Relaxed structures from a DFT study of the gas-phase protolysis Sc(OH)Br2 + H2O → Sc(OH)2Br + HBr

They can include metastable forms and fragments. Learned potentials proposed many of the starting structures.

A free molecule (2 Br, 1 H, 1 O and 1 Sc atoms, singlet), relaxed in ωB97X-D3(BJ):
5
pbc="F F F"
Sc 0.071 -0.437 0.022
Br 2.369 -1.26 -0.083
Br -1.816 -1.963 0.301
O -0.237 1.358 -0.091
H -0.388 2.302 -0.149

The reactants' complex (2 Br, 3 H, 2 O and 1 Sc atoms, singlet), relaxed in ωB97X-D3(BJ):
8
pbc="F F F"
Sc -0.379 -0.17 -0.544
Br 1.274 -1.757 -1.489
Br -2.306 -1.058 0.734
O -0.596 1.439 -1.395
H -0.755 2.234 -1.902
O 0.825 0.055 1.291
H 1.616 -0.505 1.239
H 0.321 -0.237 2.067
